We ran RPBE ΔSCF on r2SCAN+rVV10 geometries on a surface Ru atom (bonded to 9 Ru, and to Si of the adsorbate; level with the adsorbate-free surface's top heavy atom) beside the adsorbed product of the step SiMe3(NMe2) → SiMe3* + NMe2* on adsorbate-free Ru (0001) facet (adsorbate coverage of 0.99 per nm²) (remark: its lab check passed, but had no case like this; the product may have lower forms) and found that its Ru 3d5/2 binding energy (referenced to the Fermi level, calibrated to one measured line) is 279.58 eV and its ΔE_B(Ru 3d5/2) relative to the substrate line is -0.42 eV.